First-principles data

Compound & System & Functional & Remark & Harmonic frequency [cm⁻¹] & Morse estimate of the anharmonic vibrational wave number [cm⁻¹] & Vibrational wavenumber in the harmonic approximation with hydrogen exchanged for deuterium [cm⁻¹] \\
\hline
α-cristobalite SiO2(101) surface with 4.9 single silanol groups per nm² & band of the O-H stretch of OH bonded to Si (the higher in wavenumber of 2 such; one mode per cell) at the reacting site after the step Y-O-H* + HfCl4 → Y-O-HfCl3* + HCl (earlier: YCp3 binds at O-H and loses Cp as CpH, then H2O replaces the grafted group's Cp with OH, releasing CpH (twice)), simulation cell of 1.6 nm² & r2SCAN+rVV10 & such values missed their lab check in r2SCAN+rVV10; one OH had gained or lost an atom beforehand, which the equation doesn't show; the product may have lower forms & 3849 & 3665 & 2803 \\